NaGa2Sn2 [I4/mmm] | r²SCAN+rVV10 | density: 5.13 g/cm³ | energy above competing phases: 106 meV/atom | cohesive energy: 2.89 eV/atom | states at Fermi level: 0.23 per eV per atom
CaSb4O9 [P2/c] | DFT-HSE06 | lattice thermal conductivity in its best direction at 300 K by the Boltzmann equation in HSE06: 3.06 W/(m K)
Hf6O (11-26) surface [R-3] | DFT-r2SCAN | surface energy: 2.1 J/m2
Rb2GeS3 [C2/m] | r²SCAN+rVV10 | net magnetic moment: 0.0 μB/atom